DFT results

formula  symmetry  functional  net spin moment [μ_B/atom]
ZnSnC8O8N12H20Cl4  P-1  HSE06+D3  0.00